Computed values

α-cristobalite SiO2(101) with 4.9 single silanols per nm², band of the O-H stretch of hydrogen-bonded OH bonded to Si (one mode per cell) at the reacting site before the step O-HfCl3* + tBuOH → O-HfCl2(OtBu)* + HCl (earlier: HfCl4 binds at O-H and loses Cl as HCl), 1.6 nm² cell by rev-vdW-DF2 → average length of the bonds undergoing the stretching vibration 0.981 Å
an O vacancy with added Cl near the interface of amorphous HfO2 on amorphous InGaZnO4, 5.7 Å into the amorphous HfO2 from interface 1 by hybrid DFT (HSE06) (remark: one site in one model; the defect moves or rebonds away from this site) → net spin magnetic moment in charge state +2 1 Bohr magnetons, d_min of the Cl atom (bond to Hf, q = +2) 2.475 Å, partial charge of the chlorine atom from intrinsic atomic orbitals, charge state +2 -0.18 e, largest atomic Hirshfeld spin population, on O, charge state +2 0.69 Bohr magnetons